Calculated properties

Ni3InSn2 [P6/mmm, No. 191] ((0001) biaxial strain, ε = +3%) was studied in SG4 (remark: without LO-TO splitting), where its highest Γ-point phonon frequency equals 254 cm⁻¹. Within PBEsol, SrBe2P2 [P-3m1, No. 164] (remark: without LO-TO splitting) is found to have a highest Γ-point phonon frequency of 520 cm⁻¹. NbCuZn2 [P4/mmm, No. 123] was studied in PET-OMAD-S (machine-learned potential) (remark: without LO-TO splitting), where its highest Γ-point phonon frequency equals 231 cm⁻¹. Mg2HgZnS4 [P3m1, No. 156] was studied in r2SCAN (remark: without LO-TO splitting), where its highest Γ-point phonon frequency equals 385 cm⁻¹. Hg2Mg3S4Se [R3m, No. 160] was studied in r2SCAN (remark: without LO-TO splitting), where its highest Γ-point phonon frequency equals 370 cm⁻¹. Within MACE-MPA-0 (machine-learned potential), MgIrAgAl [F-43m, No. 216] (lattice fixed to that of MgIrRhAl) (remark: without LO-TO splitting) is found to have a highest Γ-point phonon frequency of 340 cm⁻¹. V2Pt3Zn [P4/mmm] (+1.5% uniaxial strain along [001]) was studied in r2SCAN (remark: without LO-TO splitting), where its highest Γ-point phonon frequency equals 303 cm⁻¹. Within SevenNet-0 (machine-learned potential), Nb8AsP7 [Cmm2, No. 35] (at 3 gigapascals) (remark: without LO-TO splitting) is found to have a highest Γ-point phonon frequency of 339 cm⁻¹.